Computed values

[G0W0@ωB97X-D3(BJ)//ωB97X-D3(BJ)] gaseous Pt(cod), name: (1,5-cyclooctadiene)platinum (remark: not checked against measurements): EB of occupied level 13 (numbered from the HOMO, degenerate levels grouped) = 13.9 eV, EB of occupied level 14 (numbered from the HOMO, degenerate levels grouped) = 14.0 eV, EB of occupied level 15 (numbered from the HOMO, degenerate levels grouped) = 14.6 eV, EB of occupied level 16 (numbered from the HOMO, degenerate levels grouped) = 15.5 eV, EB of occupied level 17 (numbered from the HOMO, degenerate levels grouped) = 16.5 eV, EB of occupied level 18 (numbered from the HOMO, degenerate levels grouped) = 17.0 eV
[G0W0@ωB97X-D3(BJ)//ωB97X-D3(BJ)] gaseous InMe(iPr), name: isopropyl(methyl)indium (remark: not checked against measurements): EB of occupied level 13 (numbered from the HOMO, degenerate levels grouped) = 21.3 eV, EB of occupied level 14 (numbered from the HOMO, degenerate levels grouped) = 22.2 eV, EB of occupied level 15 (numbered from the HOMO, degenerate levels grouped) = 23.6 eV, EB of occupied level 16 (numbered from the HOMO, degenerate levels grouped) = 23.9 eV, EB of occupied level 17 (numbered from the HOMO, degenerate levels grouped) = 24.6 eV
[G0W0@ωB97X-D3(BJ)//ωB97X-D3(BJ)] gaseous IrI, name: iridium monoiodide (remark: not checked against measurements): EB of occupied level 13 (numbered from the HOMO, degenerate levels grouped) = 11.7 eV, EB of occupied level 14 (numbered from the HOMO, degenerate levels grouped) = 12.0 eV, EB of occupied level 15 (numbered from the HOMO, degenerate levels grouped) = 20.8 eV
[G0W0@ωB97X-D3(BJ)//ωB97X-D3(BJ)] gaseous W(CF3)Cl5, name: pentachloro(trifluoromethyl)tungsten (remark: not checked against measurements): EB of occupied level 13 (numbered from the HOMO, degenerate levels grouped) = 15.3 eV, EB of occupied level 14 (numbered from the HOMO, degenerate levels grouped) = 15.7 eV, EB of occupied level 15 (numbered from the HOMO, degenerate levels grouped) = 15.8 eV, EB of occupied level 16 (numbered from the HOMO, degenerate levels grouped) = 16.9 eV, EB of occupied level 17 (numbered from the HOMO, degenerate levels grouped) = 19.4 eV, EB of occupied level 18 (numbered from the HOMO, degenerate levels grouped) = 20.1 eV
[G0W0@ωB97X-D3(BJ)//ωB97X-D3(BJ)] gaseous Ni(NH2)2, name: diamidonickel (remark: not checked against measurements): EB of occupied level 13 (numbered from the HOMO, degenerate levels grouped) = 14.4 eV, EB of occupied level 14 (numbered from the HOMO, degenerate levels grouped) = 15.2 eV, EB of occupied level 15 (numbered from the HOMO, degenerate levels grouped) = 15.8 eV, EB of occupied level 16 (numbered from the HOMO, degenerate levels grouped) = 15.9 eV, EB of occupied level 17 (numbered from the HOMO, degenerate levels grouped) = 16.0 eV, EB of occupied level 18 (numbered from the HOMO, degenerate levels grouped) = 25.5 eV
[G0W0@ωB97X-D3(BJ)//ωB97X-D3(BJ)] gaseous SiH3(hfac), name: (hexafluoroacetylacetonato)silane: EB of occupied level 13 (numbered from the HOMO, degenerate levels grouped) = 16.6 eV, EB of occupied level 14 (numbered from the HOMO, degenerate levels grouped) = 17.3 eV, EB of occupied level 15 (numbered from the HOMO, degenerate levels grouped) = 17.3 eV, EB of occupied level 16 (numbered from the HOMO, degenerate levels grouped) = 17.4 eV, EB of occupied level 17 (numbered from the HOMO, degenerate levels grouped) = 17.9 eV, EB of occupied level 18 (numbered from the HOMO, degenerate levels grouped) = 18.8 eV
[G0W0@ωB97X-D3(BJ)//ωB97X-D3(BJ)] gaseous RhCp(CO)(PF3), name: carbonyl(cyclopentadienyl)(trifluorophosphine)rhodium (remark: not checked against measurements): EB of occupied level 13 (numbered from the HOMO, degenerate levels grouped) = 15.7 eV, EB of occupied level 14 (numbered from the HOMO, degenerate levels grouped) = 15.8 eV, EB of occupied level 15 (numbered from the HOMO, degenerate levels grouped) = 15.9 eV, EB of occupied level 16 (numbered from the HOMO, degenerate levels grouped) = 15.9 eV, EB of occupied level 17 (numbered from the HOMO, degenerate levels grouped) = 17.1 eV, EB of occupied level 18 (numbered from the HOMO, degenerate levels grouped) = 18.0 eV
[G0W0@ωB97X-D3(BJ)//ωB97X-D3(BJ)] gaseous Co(PF3)3, name: tris(trifluorophosphine)cobalt (remark: not checked against measurements): EB of occupied level 13 (numbered from the HOMO, degenerate levels grouped) = 15.9 eV, EB of occupied level 14 (numbered from the HOMO, degenerate levels grouped) = 16.4 eV, EB of occupied level 15 (numbered from the HOMO, degenerate levels grouped) = 17.5 eV, EB of occupied level 16 (numbered from the HOMO, degenerate levels grouped) = 18.6 eV, EB of occupied level 17 (numbered from the HOMO, degenerate levels grouped) = 18.9 eV, EB of occupied level 18 (numbered from the HOMO, degenerate levels grouped) = 19.5 eV
[G0W0@ωB97X-D3(BJ)//ωB97X-D3(BJ)] gaseous NbF5(SMe2), name: (dimethyl sulfide)pentafluoroniobium (remark: not checked against measurements): EB of occupied level 13 (numbered from the HOMO, degenerate levels grouped) = 16.7 eV, EB of occupied level 14 (numbered from the HOMO, degenerate levels grouped) = 17.2 eV, EB of occupied level 15 (numbered from the HOMO, degenerate levels grouped) = 17.3 eV, EB of occupied level 16 (numbered from the HOMO, degenerate levels grouped) = 20.8 eV, EB of occupied level 17 (numbered from the HOMO, degenerate levels grouped) = 23.9 eV, EB of occupied level 18 (numbered from the HOMO, degenerate levels grouped) = 26.3 eV
[G0W0@ωB97X-D3(BJ)//ωB97X-D3(BJ)] gaseous Cr(acac), name: (acetylacetonato)chromium (remark: not checked against measurements): EB of occupied level 13 (numbered from the HOMO, degenerate levels grouped) = 14.1 eV, EB of occupied level 14 (numbered from the HOMO, degenerate levels grouped) = 14.4 eV, EB of occupied level 15 (numbered from the HOMO, degenerate levels grouped) = 14.9 eV, EB of occupied level 16 (numbered from the HOMO, degenerate levels grouped) = 15.8 eV, EB of occupied level 17 (numbered from the HOMO, degenerate levels grouped) = 16.1 eV, EB of occupied level 18 (numbered from the HOMO, degenerate levels grouped) = 17.2 eV
[G0W0@ωB97X-D3(BJ)//ωB97X-D3(BJ)] gaseous WEtF5, name: ethylpentafluorotungsten (remark: not checked against measurements): EB of occupied level 13 (numbered from the HOMO, degenerate levels grouped) = 18.1 eV, EB of occupied level 14 (numbered from the HOMO, degenerate levels grouped) = 18.6 eV, EB of occupied level 15 (numbered from the HOMO, degenerate levels grouped) = 21.1 eV, EB of occupied level 16 (numbered from the HOMO, degenerate levels grouped) = 24.9 eV, EB of occupied level 17 (numbered from the HOMO, degenerate levels grouped) = 36.5 eV, EB of occupied level 18 (numbered from the HOMO, degenerate levels grouped) = 37.4 eV
[G0W0@ωB97X-D3(BJ)//ωB97X-D3(BJ)] gaseous SiH2(NEt2), name: (diethylamido)dihydridosilicon (remark: not checked against measurements): EB of occupied level 13 (numbered from the HOMO, degenerate levels grouped) = 14.7 eV, EB of occupied level 14 (numbered from the HOMO, degenerate levels grouped) = 15.8 eV, EB of occupied level 15 (numbered from the HOMO, degenerate levels grouped) = 16.3 eV, EB of occupied level 16 (numbered from the HOMO, degenerate levels grouped) = 17.7 eV, EB of occupied level 17 (numbered from the HOMO, degenerate levels grouped) = 19.4 eV, EB of occupied level 18 (numbered from the HOMO, degenerate levels grouped) = 21.2 eV
[G0W0@ωB97X-D3(BJ)//ωB97X-D3(BJ)] gaseous TiCl3(OAc), name: (acetato)trichlorotitanium (remark: not checked against measurements): EB of occupied level 13 (numbered from the HOMO, degenerate levels grouped) = 17.2 eV, EB of occupied level 14 (numbered from the HOMO, degenerate levels grouped) = 17.5 eV, EB of occupied level 15 (numbered from the HOMO, degenerate levels grouped) = 19.5 eV, EB of occupied level 16 (numbered from the HOMO, degenerate levels grouped) = 24.7 eV, EB of occupied level 17 (numbered from the HOMO, degenerate levels grouped) = 25.1 eV, EB of occupied level 18 (numbered from the HOMO, degenerate levels grouped) = 25.3 eV
[G0W0@ωB97X-D3(BJ)//ωB97X-D3(BJ)] gaseous MoMe5, name: pentamethylmolybdenum (remark: not checked against measurements): EB of occupied level 13 (numbered from the HOMO, degenerate levels grouped) = 22.0 eV
[G0W0@ωB97X-D3(BJ)//ωB97X-D3(BJ)] gaseous WBr5, name: tungsten pentabromide (remark: not checked against measurements): EB of occupied level 13 (numbered from the HOMO, degenerate levels grouped) = 23.7 eV, EB of occupied level 14 (numbered from the HOMO, degenerate levels grouped) = 24.4 eV, EB of occupied level 15 (numbered from the HOMO, degenerate levels grouped) = 25.1 eV
[G0W0@ωB97X-D3(BJ)//ωB97X-D3(BJ)] gaseous IrO2H2, name: dihydridodioxoiridium (remark: not checked against measurements): EB of occupied level 13 (numbered from the HOMO, degenerate levels grouped) = 15.8 eV, EB of occupied level 14 (numbered from the HOMO, degenerate levels grouped) = 15.9 eV, EB of occupied level 15 (numbered from the HOMO, degenerate levels grouped) = 16.4 eV, EB of occupied level 16 (numbered from the HOMO, degenerate levels grouped) = 28.6 eV, EB of occupied level 17 (numbered from the HOMO, degenerate levels grouped) = 29.5 eV, EB of occupied level 18 (numbered from the HOMO, degenerate levels grouped) = 30.3 eV